trigonal Mg2Al2S2Se3 [P-3m1, No. 164], 2D slab, 2L by HISS -> calculated electronic band gap 2.8 eV
orthorhombic Y4BSe3 [Cmmm, No. 65] by HSE06 -> calculated electronic band gap 0.0 eV
orthorhombic Cd2OS [Pmmn, No. 59] by r2SCAN -> calculated electronic band gap 0.6 eV
intermetallic CaPd2InGa, (100) surface slab, roughly 9 angstroms thick, using the ordered phase's crystallographic axes, outermost gallium atoms replaced by silicon by HSE12 -> calculated electronic band gap 0.0 eV
cubic intermetallic Mn3Ir [Pm-3m, No. 221] by PBEsol+DMFT -> calculated electronic band gap 0.0 eV [experimental value: Mn3Ir (L12 (AuCu3 type), Pm-3m): band gap 0 eV (metallic, no gap)]
tetragonal intermetallic W2Mo5(001) slab [I4/mmm, No. 139], 11.0 Å thick by HSE06 -> calculated electronic band gap 0.0 eV
rhombohedral Na3LaCl6 (sodium lanthanum chloride) [R-3, No. 148], (11-20) surface, 14.0 Å thick by HISS -> calculated electronic band gap 6.4 eV
rock-salt magnesium selenide by HSE06 -> calculated electronic band gap 2.7 eV [experimental value: MgSe (zinc blende, F-43m): band gap 4.05 eV (300 K)]